Calculated properties

| crystal | functional | remark | r(Rh–N) for the bond formed in the first product [Å] | Mayer bond index for the Rh-N bond formed in the first product | Hirshfeld charge q(Rh) in the first product [e] |
|---|---|---|---|---|---|
| the gas-phase ligand exchange RhCl3 + SiH3N(CH3)2 → Rh(N(CH3)2)Cl2 + SiH3Cl | ωB97X-D3(BJ) | a ground state's spin is unsure | 1.86 | 1.03 | 0.41 |